First-principles data

Formula, Space group, System, Functional, Remark, top zone-centre optical mode [1/cm]
ErFe₄Mn, "F4̄3m, No. 216", -, PET-OMat-S (machine-learned potential), without LO-TO splitting, 321
O₃SiSr, "Pm3̄m, No. 221", 15 GPa, PBEsol, without LO-TO splitting, 709
MgGa2SnO6, P-3m1, -, rVV10, without LO-TO splitting, 764
MgCdZnSe3, R3m, on the lattice of MgCdZnS3, r2SCAN, without LO-TO splitting, 363